{"formula": "hexagonal CsTi3Sb5", "sg": "P6/mmm", "xc": "PBE", "calculated E_gap [eV]": 0.00}
{"formula": "V2Ni3Be", "sg": "P63/mmc", "xc": "r2SCAN", "B0 [GPa]": 198}
{"formula": "Ba3Eu2O5Br", "sg": "Pmmm", "xc": "r2SCAN+rVV10", "remark": "the magnetic order is undecided", "net magnetization [μB per atom]": 0.00}
{"formula": "monoclinic La3NdFe4O12", "sg": "Pm", "xc": "r2SCAN+U", "remark": "4f levels left out", "calculated E_gap [eV]": 2.69}
{"formula": "tetragonal Ca3Mg2Si2B12", "sg": "I4/mmm", "xc": "r2SCAN", "crystallographic density Dx [g/cc]": 2.43, "ΔE vs. competing phases [meV per atom]": 21, "cohesive energy (E_coh) [eV atom⁻¹]": 5.34, "D(EF) [per eV per atom]": 0.13}
{"formula": "PaCoGe", "sg": "Pnma", "xc": "r2SCAN", "atomic volume [Å³ per atom]": 18.3}
{"formula": "monoclinic Mn2UO6", "sg": "C2/m", "xc": "r2SCAN+U", "calculated E_gap [eV]": 1.41}
{"formula": "Rb2CoPdF6", "sg": "P4/mmm", "xc": "r2SCAN linear response, mean field", "molecular-field Néel point from a linear-response calculation [K]": 834}
{"formula": "rhombohedral YCrF6", "sg": "R-3", "xc": "r2SCAN", "shear elastic modulus [GPa]": 22, "Young modulus [GPa]": 39}
{"formula": "cubic GdB12", "sg": "Fm-3m", "xc": "PBE", "highest magnetic moment on any atom [μB]": 6.87, "volume magnetization μ0M [T]": 0.00, "absolute DOS spin polarization at EF [%]": 0.0, "min(E_non-FM) − EFM [meV per magnetic atom]": -23}
{"formula": "monoclinic PaUO4Cl2", "sg": "P21/m", "xc": "r2SCAN+rVV10", "calculated E_gap [eV]": 1.08}
{"formula": "orthorhombic SrSO4", "sg": "Cmcm", "xc": "HSE06", "calculated smallest direct band-gap energy Eg,dir [eV]": 8.15}